Computed values

crystal & case & theory & remark & enthalpy of mixing from the two-dimensional end members WTe$_{2}$ and WSe$_{2}$ of the same structure type [meV per atom] \\
\hline
W4Te5Se3 & sheet & PET-OMAD-S+D3(BJ) (machine-learned potential) & doubtful: the cell and its end members may not have kept one structure & 6.941 \\
W4TeSe7 & sheet & DFT-PBE & doubtful: it includes the strain energy of another functional's geometry & 5.500 \\